Calculated properties

[DFT-r2SCAN] In2Pd4Sc3 (P-3m1): imaginary part of the interband dielectric function at 3 eV = 12, imaginary part of the interband dielectric function at 5 eV = 9.1
[DFT-r2SCAN] SnInCu2 (Amm2): imaginary part of the interband dielectric function at 0.5 eV = 77, imaginary part of the interband dielectric function at 0.75 eV = 76, imaginary part of the interband dielectric function at 1 eV = 41, imaginary part of the interband dielectric function at 1.25 eV = 27, imaginary part of the interband dielectric function at 1.5 eV = 24, imaginary part of the interband dielectric function at 2 eV = 24